Simulation summary

According to DFT (PBEsol), InAl3N4 (P3m1) (at 4 GPa) has a lowest optical phonon at the zone centre (negative if imaginary) of 92.85 cm⁻¹, a mean lattice thermal conductivity at 300 K of 95.34 W/(m K), a lattice thermal conductivity across the c axis at 300 K of 125.0 W/(m K), a lattice thermal conductivity along the c axis at 300 K of 36.02 W/(m K) and a mean lattice thermal conductivity at 300 K with a single isotope of each element of 95.86 W/(m K).